Simulation summary

Cu1 Mg8 [I4/mmm]; r²SCAN; ρ × λ (worst axis): 11.6 ×10⁻¹⁶ Ω m²
As1 Hf1 V1 [Pnma]; r²SCAN; ρ × λ (worst axis): 41.6 ×10⁻¹⁶ Ω m²